## gaseous MnI(CO)3⁻, doublet, anion of: tricarbonyliodomanganese
ωB97M-V//ωB97X-D3(BJ) results
relative electronic energy of the quartet state (doublet = 0): 0.20 eV

## bare TiN(100), N atom (bonded to 3 C, and to Ti of the surface) of intact adsorbed NEt3, coverage 0.86 per nm²
RPBE ΔSCF on r2SCAN+rVV10 geometries results
remark: not checked against measurements; the hole is probably overscreened in this small cell
core-level N 1s binding-energy shift (relative to N bonded to 3 C in gaseous NEt3, after adding the adsorbate-free surface's work function): -0.59 eV

## InCl3 on an initially clean TiO2(101) surface, anatase polymorph, coverage 0.86 per nm², intact
r2SCAN+rVV10 results
remark: not checked against measurements; counts from the monomer, though the vapour can be largely dimers
E_slab+ads − E_slab − E_ads,free: -2.26 eV

## slab of Ge(110) whose top-layer atoms are each capped with one H, etch step (*Ge)(*GeH)2GeH + HBr(g) → (*Ge)(*GeH)2GeBr + H2(g) (HBr replacing H), 1.36 nm² cell
r2SCAN+rVV10 results
remark: not checked against measurements
adsorption energy E_ads before reaction (negative = exothermic): -0.16 eV
relative energy of the separated products (separated reactants = 0): -0.90 eV
reaction energy from separated reactants to adsorbed products: -0.30 eV

## zinc-blende AlP (F-43m), substitutional Si impurity at the Al site, charge +1, no free-carrier scattering, 1e20 defects/cm³
PBEsol (partly with r2SCAN force constants) + T-matrix and Boltzmann transport results
remark: the same calculation in r2SCAN missed its lab check on dopants that give free carriers; the defect's scattering is probably a little low
mean phonon-defect scattering rate τ⁻¹ at 1 THz from the force-constant perturbation V_K alone: 0.016 ns⁻¹
mean phonon-defect scattering rate τ⁻¹ at 1.5 THz from the force-constant perturbation V_K alone: 0.092 ns⁻¹
mean phonon-defect scattering rate τ⁻¹ at 2 THz from the force-constant perturbation V_K alone: 0.38 ns⁻¹
mean phonon-defect scattering rate τ⁻¹ at 3 THz from the force-constant perturbation V_K alone: 6.4 ns⁻¹
mean phonon-defect scattering rate τ⁻¹ at 4 THz from the force-constant perturbation V_K alone: 28 ns⁻¹
mean phonon-defect scattering rate τ⁻¹ at 6 THz from the force-constant perturbation V_K alone: 66 ns⁻¹

## the gas-phase dissociative electron attachment e⁻ + C2F3Cl → CF2CCl + F⁻, parent molecule: chlorotrifluoroethylene
ωB97M-V//ωB97X-D3(BJ) results
remark: not checked against measurements
thermodynamic energy threshold E_thr at 0 K: 1.78 eV

## In-Ga-Zn oxide (amorphous, 2:1:2 metal atomic ratio), O atom (bonded to 4 In at 2.08 to 2.46 Å), defect-free, quenched sample 1
HSE06 on r2SCAN geometries results
remark: such values missed their lab check; a learned potential made the glass
¹⁷O quadrupole coupling constant (C_Q): -3.53 MHz

## 4H-SiC (P63mc), Ge on Si's site next to a vacancy of Si, in the lowest form on its migration path
HSE06 hybrid DFT results
remark: a rival form or path lies close; the pair may not be bound; the supercell may bias an open shell's anisotropy; not checked against measurements
minimum principal component of the elastic dipole tensor, charge state -2, Fermi level at the valence band maximum (positive for expansion): 5.0 eV
middle of the three eigenvalues of the elastic dipole P, charge state q = -2, Fermi level pinned at the VBM, P > 0 for expansion: 5.8 eV
elastic dipole tensor, max. principal value (q = -2, E_F at VBM, > 0 for expansion): 17.8 eV

## WO + I⁻ channel of DEA to gaseous WOI
CCSD(T)//ωB97X-D3(BJ) results
remark: not checked against measurements; some of this molecule's thresholds have a large triples correction; a ground state's spin is unsure
thermodynamic energy threshold E_thr at 0 K: 0.02 eV

## an isolated pair of neutral Mn and Xe atoms, lowest electronic state found, relative to the separate atoms
scalar-relativistic MP2 results
remark: not checked against measurements
pair potential V(r) at r = 0.45 Å: 2890.4 eV
pair potential V(r) at r = 0.5 Å: 2083.7 eV
pair potential V(r) at r = 0.6 Å: 1125.9 eV
pair potential V(r) at r = 0.7 Å: 660.4 eV
pair potential V(r) at r = 0.8 Å: 413.0 eV
pair potential V(r) at r = 0.9 Å: 266.4 eV

## an O vacancy near the interface of amorphous HfO2 on amorphous InGaZnO4, 0.7 Å into the amorphous HfO2 from interface 2, total charge +2, reaction: H in the O vacancy + H on a nearby anion → the vacancy + H2
HSE06 + transition-state theory with a kT/h prefactor results
remark: one path at one site in one model; not checked against measurements
zero-point-corrected log10 of the reverse reaction rate in s⁻¹ at 125 °C: 9.7
zero-point-corrected log10 of the reverse reaction rate in s⁻¹ at 400 °C: 11.2

## In-Ga-Zn oxide (amorphous, 5:1:6 metal atomic ratio), O atom (bonded to 1 In and 3 Zn; 3.48 Å from the defect) at an O vacancy (charge +2; the missing O was bonded to 2 In and 2 Zn; nearest metals In at 2.5 Å, Zn at 2.6 Å, Zn at 2.6 Å, Zn at 2.6 Å and In at 2.7 Å)
HSE06 on r2SCAN geometries results
remark: such values missed their lab check; a learned potential made the glass
¹⁷O quadrupole coupling constant (C_Q): 1.21 MHz

## ZnS(110) (B3 structure) with a partially dissociated H2S layer (1:1 with surface Zn, one-third present as SH + H), band of the scissor of SH2 bonded to Zn (4 modes per cell), 1.2 nm² cell
rev-vdW-DF2 results
remark: not checked against measurements
IR intensity per cell with the field normal to the surface: 3.0 km/mol

## gaseous Nb(O)H, name: hydridooxoniobium
ωB97M-V//ωB97X-D3(BJ) results
remark: the singlet is spin-contaminated, so the true gap is probably about twice this
triplet-to-singlet electronic energy change: 0.30 eV

## the gas-phase reaction SiH4 + H2O → SiH3(OH) + H2
CCSD(T)//PBE0-D3(BJ) results
remark: not checked against measurements; the barrier from the reactants' complex may be much higher
one-step enthalpic barrier at 298 K, measured from the isolated reactants: 164.4 kJ mol⁻¹

## Si-H oxidation of SiH3-H by H2O2(aq), 3 further explicit waters, etchant at 1 mol/L, one-step oxidation
DLPNO-CCSD(T)/CBS//B3LYP-D4 plus ωB97M-V/SMD solvation results
remark: this method missed its lab check
Δ‡G at 25 °C (greatest increase from the reactants or any preceding local minimum): 144.5 kJ mol⁻¹
lg(k/s⁻¹) per bond from Eyring theory at 25 °C and c(etchant) = 1 mol/L: -12.5